According to r2SCAN+rVV10, AsH3 adsorbed on dried amorphous SiO$_2$ with 1.4 × 10¹⁴ free OH/cm² and strained, exposed surface Si (1.45 nm² cell) (remark: one patch of a glass that a learned potential made; the slab has a lower form) has a difference in cell dipole moment, after minus before adsorption (positive if its positive end points outward) of 0.69 e Å, a ΔE$_{ZPE}$ of adsorption of 0.06 eV and a molar entropy of adsorption (harmonic) at 250 °C and 1 bar of -133 J/(mol K). According to r2SCAN+rVV10, tris(cyclopentadienyl)lanthanum adsorbed on a-Si$_3$N$_4$ with 4.3 NH$_2$/nm² and 4.3 NH/nm² (1.16 nm² cell) (remark: one patch of a glass that a learned potential made; the slab has a lower form) has a difference in cell dipole moment, after minus before adsorption (positive if its positive end points outward) of -0.59 e Å, a ΔE$_{ZPE}$ of adsorption of 0.05 eV and a molar entropy of adsorption (harmonic) at 250 °C and 1 bar of -209 J/(mol K).